Calculated properties

formula & symmetry & method & calculated band gap [eV] \\
\hline
SnC$_3$ & No. 115 & PBEsol & 0.2 \\